{"compound": "hexagonal hafnium diboride", "space_group": "P6/mmm", "system": "N bound to the B vacancy", "method": "r²SCAN", "remark": "not checked against measurements", "log₁₀ cv for 50% N trapping at 100 °C (cv in vacancies per host atom)": -39.0, "log₁₀ cv for 50% N trapping at 400 °C (cv in vacancies per host atom)": -21.9, "log₁₀ cv for 50% N trapping at 800 °C (cv in vacancies per host atom)": -14.0}